First-principles data

formula	space group	functional	remark	energy per atom referenced to the Aea2 structure [meV/atom]
SO2	I41/amd	LDA	doubtful: it includes the strain energy of another functional's geometry	857.0